Task: estimate the HSE06 result for Al on Zr's site next to interstitial H in HfZrO4 [Pc] (net spin 1 μB at charge +1 and 0 μB at charge 0) (remark: the same atoms are lower as another defect; such energies were too low in their lab check).
Answer: vertical emission energy if radiative (electron capture at charge +1) 3.29 eV

Q: What does r2SCAN + transition-state theory with a kT/h prefactor give for a Si dangling bond (backed by three Si) near the interface of SiO2 on Si0.75Ge0.25(001) strained to Si (0.8 Å into the Si0.75Ge0.25 from interface 2, total charge +1, reaction: Si-F → bare Si + F in a nearby bond) (remark: one path at one site in one model; the products have a lower arrangement; not checked against measurements)?
A: The log10 of the reverse rate per second (at 125 °C) is 5.2 and the log10 of the reverse rate per second (at 400 °C) is 8.6.

Task: estimate the transition-state theory on PBEsol with r2SCAN+rVV10's prefactor result for a lone Re ad-atom directly on AlN(10-10), with no layer in between (remark: the same calculation in r2SCAN+rVV10 missed its lab check on barriers; assumes that the spin changes freely along the path; functionals disagree on its spin).
Answer: rate per path of hopping in the easiest direction (25 °C) 120 s⁻¹, rate per path of hopping in the easiest direction (100 °C) 14000 s⁻¹, rate per path of hopping in the easiest direction (250 °C) 3.1e+06 s⁻¹ and rate per path of hopping in the easiest direction (400 °C) 6.1e+07 s⁻¹

Task: estimate the HSE06 result for Y_{Zr} in m-zirconia (charge +1, spin 1, about C1 symmetry, nucleus: Y with 7 O at 2.17 to 2.37 Å, part of the defect, 2.37 Å from the atom with the most spin) (remark: a lower, rearranged state exists; the isotropic part lacks core polarization).
Answer: principal ⁸⁹Y hyperfine value (smallest in size) 2.14 MHz, principal ⁸⁹Y hyperfine value (middle in size) 2.65 MHz and principal ⁸⁹Y hyperfine value (largest in size) 2.90 MHz

Q: What does r2SCAN molecular dynamics give for one impact of a neutral 25 eV F atom on fluorinated (-111) surface of monoclinic HfO2 with 18.3 fluorine atoms per square nanometer (incidence normal to the surface, impact site 0.1 Å from the uppermost Hf atom, passing 0.54 Å from F sitting 1.8 Å above the top and 0.10 Å from Hf sitting at the top, target at 0 K, taken at the strongest force on the projectile) (remark: one trajectory, not a mean)?
A: The force on the projectile is 35.4 eV/Å, the distance from the projectile to the nearest F atom is 1.11 Å, the depth of the projectile (below the host's highest atom, negative above it) is -2.50 Å and the kinetic energy of the projectile is 10.38 eV.

Task: estimate the PBEsol on HSE06 geometries result for B on Si's site next to C on N's site in Si2N2O [Cmc21] (charge -1, spin 1/2, about C1 symmetry, nucleus: Si with 1 O at 1.64 Å, 2 N at 1.73 to 1.74 Å and 1 C at 1.81 Å, 1.81 Å from the atom with the most spin).
Answer: net spin on the atom (in its Voronoi cell) 0.026 electrons

Task: estimate the r2SCAN+rVV10 result for a gain peak (mostly the symmetric C-H stretch of CH3 bonded to O) in the infrared difference spectrum (after less before, reacting groups only, field normal to the surface, 20 cm-1 line width) of the step O-H* + SiMe3(OMe) → O-SiMe2(OMe)* + CH4 on OH-terminated α-cristobalite SiO2(101) with 4.9 single Si-OH groups per nm² (lateral cell size 1.6 nm²) (remark: such values missed their lab check in r2SCAN+rVV10; the product may have lower forms).
Answer: harmonic wavenumber 3007 cm-1

Q: What does HSE06 (partly with r2SCAN force constants) + T-matrix and Boltzmann transport give for Sn on C's site in 3C-SiC [F-43m] (charge +3, 3 unpaired electrons, no free-carrier scattering, 1e20 defects/cm³) (remark: the same calculation in r2SCAN missed its lab check on dopants that give free carriers; the defect's scattering is probably a little low; leaves out scattering by the defect's spin or reorientation; may not be converged in the phonon mesh; from a small supercell, whose images affect the defect strongly)?
A: The lattice thermal conductivity at 200 K is 216 W/(m K), the lattice thermal conductivity at 400 K is 150 W/(m K) and the lattice thermal conductivity at 600 K is 115 W/(m K).

Q: What does r2SCAN+rVV10 give for Zn_5 cluster adsorbed on Ta(110) (most stable 3D or vertical isomer)?
A: The shortest Zn-Zn distance within the cluster is 2.43 Å, the shortest distance to a surface Ta atom is 2.68 Å, the net Bader charge on the cluster is -1.02 e, the net Hirshfeld spin moment on the cluster is 0.0 μB and the adhesion energy against the free cluster frozen in this shape (positive if bound) is 8.66 eV.

Task: estimate the r2SCAN result for a Ge dangling bond (backed by two Si and one Ge) with added OH near the interface of SiO2 on relaxed Si0.5Ge0.5(001) (0.9 Å from interface 1 on the Si0.5Ge0.5 side) (remark: one site in one model; this method missed its lab check).
Answer: O-H bond length (charge state 0) 0.964 Å, harmonic O-H stretch wavenumber (charge state 0) 3792 cm-1, anharmonic O-H stretch wavenumber (charge state 0) 3623 cm-1, harmonic O-D stretch wavenumber (charge state 0) 2761 cm-1 and anharmonic O-D stretch wavenumber (charge state 0) 2670 cm-1

Task: estimate the transition-state theory on r2SCAN+rVV10 result for a single Mn adatom on Cu(100) under 3% of biaxial tension (remark: not checked against measurements; the prefactor is assumed, and may be tenfold off).
Answer: rate per path of exchange with a surface atom (25 °C) 24 s⁻¹, rate per path of exchange with a surface atom (100 °C) 4300 s⁻¹, rate per path of exchange with a surface atom (250 °C) 1.5e+06 s⁻¹ and rate per path of exchange with a surface atom (400 °C) 4e+07 s⁻¹

Task: estimate the DD-PBE0 result for interstitial F in amorphous In-Ga-Zn oxide (In:Ga:Zn = 1:1:4) (Fermi level at the conduction band minimum, against ½F2) (remark: a learned potential made the glass; not checked against measurements).
Answer: standard deviation over sites of the formation energy (charge -1) 0.23 eV